First-principles data

crystal; case; functional; remark; highest harmonic wavenumber of the defect's atoms, with the host held [cm-1]; Bader charge of that Cl [e]
Cl on O's site in amorphous InGaZnO4 (cooled at 270 K/ps); charge -1, as a chloride ion, with two electrons trapped near it, with Cl bonded to Ga at 2.50 Å, In at 2.50 Å; r²SCAN; "a learned potential made the glass; in a larger cell the conduction band may take its electrons"; 265; -0.65